Computed values

[PBE0-D3(BJ) on r2SCAN+rVV10 geometries] TiO2 glass, reaction Ti-O + H2 → Ti-H + H-O of one molecule with one Ti-O bond, one bond chosen for product stability, 1.82 Å long, coordination 5 O at the attacked Ti and 2 Ti at the leaving O, angle at that O 146° (remark: not checked against measurements; a learned potential made the glass; other bonds change too; the search is unsure in glasses with a metal): reactant complex energy with respect to the isolated molecule and the empty glass = 0.62 eV
[r2SCAN+rVV10 with HSE06 band edges + a hydrogenic model with r2SCAN's band mass] alpha-SnO in P4/nmm, interstitial Au, in the growth that favours it most, with chemical potentials relative to the elements of -0.32 eV for Au (remark: an unsure finite-size correction; a lower state may be missing; not checked against measurements): E_form at the VBM (q = 0) = 2.46 eV
[ωB97X-D3(BJ)] gaseous Zn(OAc), name: (acetato)zinc: net Hirshfeld charge on the Zn atom = 0.37 e, Hirshfeld charge on the acetato ligand = -0.37 e, Hirshfeld N_α − N_β for the Zn atom = 0.87, Hirshfeld spin population on the acetato ligand = 0.13
[r2SCAN] gallium nitride in P6_3mc, wurtzite, uniaxial tension along [2-1-13], all other stress components relaxed: E_strain at tensile strain ε = 1% = 0.9 meV atom⁻¹, E_strain at tensile strain ε = 2.5% = 6.0 meV atom⁻¹, E_strain at tensile strain ε = 5% = 23.9 meV atom⁻¹, E_strain at tensile strain ε = 7.5% = 52.4 meV atom⁻¹, E_strain at tensile strain ε = 10% = 90.4 meV atom⁻¹, E_strain at tensile strain ε = 12.5% = 136.5 meV atom⁻¹